Simulation summary

## CaPtP2 (P2/m)
DFT-r2SCAN results
EFG tensor eigenvalue Vzz for Ca: 1.89 ×10²¹ V/m²
electric field gradient asymmetry η at the calcium nucleus: 0.61
magnitude of CQ(Ca): 1.87 MHz
highest-frequency Ca NQR line: 0.385 MHz
EFG tensor eigenvalue Vzz for P: 7.14 ×10²¹ V/m²
electric field gradient asymmetry η at the phosphorus nucleus: 0.37

## Sr2SnI6 (C2/m)
r²SCAN+rVV10 shifted to the HSE06 gap results
direct optical absorption onset E_onset at 1 μm⁻¹: 3.22 eV
computed onset–gap separation (E_onset − E_gap): 0.21 eV
direct optical absorption onset E_onset at 10 μm⁻¹: 3.86 eV
direct optical absorption coefficient α at λ = 589 nm: 0.00 per μm
ideal PCE at 0.5 μm absorber thickness (direct transitions only): 2.5 %

## RaSr2OsO6(O2) (P2/m)
r²SCAN shifted to the HSE06 gap results
computed onset–gap separation (E_onset − E_gap): 0.13 eV
direct optical absorption onset E_onset at 10 μm⁻¹: 1.62 eV
direct optical absorption coefficient α at λ = 589 nm: 7.8 per μm
ideal PCE at 0.5 μm absorber thickness (direct transitions only): 28.6 %

## Hf5Fe6Al (Immm)
DFT-r2SCAN results
shortest Hf–Fe bond length: 2.59 Å
shortest Fe–Al bond length: 2.67 Å

## LaNi4Ga8 (I4/mmm)
DFT-r2SCAN results
unscreened Drude plasma frequency ħω_p: 4.28 eV
smallest eigenvalue of the unscreened plasma frequency tensor: 3.73 eV
lowest plasmon frequency: 14.85 eV
solar energy absorption of an opaque layer: 41 %
visible light transmission (VLT) through a 10 nm film: 23 %
width of the hyperbolic frequency range: 0.00 eV

## SrMg2ZnSn (I4mm)
DFT-r2SCAN results
CIELAB lightness L*: 81
colour parameter a*: 2
CIELAB b* (+ yellow, − blue): 8
C* (CIELAB color): 9

## Hf3Co2Au3 (P-62m)
DFT-r2SCAN results
shortest Hf–Co bond length: 2.63 Å
shortest Co–Au bond length: 2.75 Å

## NiCu2Zn2 (Cmmm)
DFT-r2SCAN results
heat of formation: -0.06 eV/atom